First-principles data

r²SCAN run on LaIrCuZn (space group R3m), 193Ir Mössbauer spectrum finished: quadrupole splitting (QS) at the Ir site = 3.97 mm/s, EFG tensor eigenvalue V_zz for Ir = 25.8 ×10²¹ V/m², η_Q(Ir) = 0.00
r²SCAN run on Ti4MnIr (space group No. 123) finished: antiferromagnetic ordering temperature = 378 K, maximum magnon propagation speed = 26 km s⁻¹
r²SCAN run on BaSrPt8B2 (space group No. 191) finished: EFG tensor eigenvalue V_zz for B = -0.25 ×10²¹ V/m², magnitude of the B quadrupole coupling constant = 0.242 MHz, highest pure quadrupole resonance frequency of boron = 0.121 MHz
r²SCAN run on Ge3Sb4O12 (space group No. 220), calculated at 600 K finished: κ_L = 1.6 W/(m·K)
r2SCAN+rVV10 run on NiAu2Bi4 (space group No. 166) finished: EFG tensor eigenvalue V_zz for Au = -6.92 ×10²¹ V/m², η_Q(Au) = 0.00
r²SCAN run on ScFeOs (space group No. 74) finished: EFG tensor eigenvalue V_zz for Os = -18.3 ×10²¹ V/m², η_Q(Os) = 0.32, magnitude of the Os quadrupole coupling constant = 380 MHz, highest pure quadrupole resonance frequency of osmium = 193 MHz
r2SCAN+rVV10 run on KAuZrSe3 (space group No. 11) finished: magnitude of the Au quadrupole coupling constant = 92.3 MHz, highest pure quadrupole resonance frequency of gold = 47.6 MHz
r2SCAN+SOC run on Fe7Ir (space group No. 123) finished: orbital moment μ_L of Ir for spins parallel to the c axis = 0.067 μ_B, orbital magnetic moment of iridium with spins along the a axis = 0.050 μ_B